Simulation summary

Formula; Case; Functional; Remark; ¹⁷O NMR quadrupolar coupling parameter C_Q [MHz]; Asymmetry ηQ of the quadrupole coupling tensor
a-InGaZnO4 at a low density of 5.53 g/cm³; "O atom (bonded to 2 In, 1 Ga and 1 Zn; 3.25 Å from the defect) at an O vacancy holding two H (charge 0; as two H on metals; the missing O was bonded to 1 In, 1 Ga and 1 Zn; nearest metals Zn at 2.6 Å, In at 2.6 Å, Ga at 2.7 Å, Zn at 2.9 Å and Zn at 3.2 Å)"; DFT (r2SCAN); "such values missed their lab check; a learned potential made the glass"; -2.74; 0.21